KTlSe₃ (potassium thallium selenide) (space group Cmc2₁)
functional: HSE06
lattice parameter along the a axis: 7.616 angstrom
lattice constant b: 10.69 angstrom
unit-cell edge length c: 7.654 angstrom
crystal density: 5.120 g/cm3
nearest-neighbor distance averaged over all atoms: 2.736 angstrom
shortest interatomic distance: 2.377 angstrom

BaIrSnGe (space group P4/nmm), Rh substituting for Ir, 1 in 8
functional: r2SCAN
lattice parameter along the a axis: 4.224 angstrom
unit-cell edge length c: 12.14 angstrom
average distance from the dopant site to its 4 nearest neighbors: 2.461 angstrom
relative variation of the volume per atom: 0.067 %

MgYCu2 (space group Fm-3m), Pd substituting for Cu, 12.5% Pd
functional: r2SCAN
lattice parameter along the a axis: 6.634 angstrom
average distance from the dopant site to its 8 nearest neighbors: 2.883 angstrom
relative variation of the volume per atom: 0.762 %

ISbZn (space group P2₁/m)
functional: rev-vdW-DF2
lattice parameter along the a axis: 4.640 angstrom
lattice constant b: 4.203 angstrom
unit-cell edge length c: 10.80 angstrom
crystal density: 5.069 g/cm3
nearest-neighbor distance averaged over all atoms: 2.654 angstrom
Sb–neighbour distance averaged over the 4 closest atoms: 2.744 angstrom

MgV₆P₄ (magnesium vanadium phosphide) (space group P6̄m2)
functional: r2SCAN
lattice parameter along the a axis: 7.240 angstrom
unit-cell edge length c: 3.272 angstrom

Cu₁₄AlSn intermetallic (space group Amm2)
functional: r2SCAN
lattice parameter along the a axis: 8.349 angstrom
lattice constant b: 5.448 angstrom
unit-cell edge length c: 8.678 angstrom

Sc3NO3 (space group P21/m)
functional: r2SCAN
lattice parameter along the a axis: 5.951 angstrom
lattice constant b: 3.143 angstrom
unit-cell edge length c: 8.727 angstrom

Cd₃Hg₃SeTe₅ (space group Cm), S incorporated on the Te sublattice (site 4 of 5), 20% S
functional: r2SCAN
lattice parameter along the a axis: 23.38 angstrom
lattice constant b: 4.530 angstrom
unit-cell edge length c: 7.806 angstrom
average distance from the dopant site to its 4 nearest neighbors: 2.607 angstrom
relative variation of the volume per atom: -5.367 %